Simulation summary

r²SCAN shifted to the HSE06 gap predicts that ordered GaSb₀.₁₂₅As₀.₈₇₅ (F-43m, #216) has a RI (long-wavelength limit) of 3.37, an ε∞ of 11.3, a refractive index n (λ = 589 nm) of 3.87, a direct absorption onset at α = 1 μm⁻¹ of 0.98 eV, a theoretical E_onset − Eg of 0.06 eV and a direct absorption onset at α = 10 μm⁻¹ of 2.43 eV.